Simulation summary

## amorphous mixed oxide of indium, gallium and zinc in the atomic proportions 10:1:1, O atom (bonded to 3 In and 1 Ga; 3.23 Å from the defect) at an O vacancy (charge 0; the missing O was bonded to 3 In; nearest metals In at 1.8 Å, In at 1.8 Å, In at 3.0 Å, In at 3.2 Å and In at 3.5 Å)
HSE06 on r²SCAN geometries results
remark: such values missed their lab check; a learned potential made the glass
¹⁷O quadrupole coupling constant (C_Q): -2.44 MHz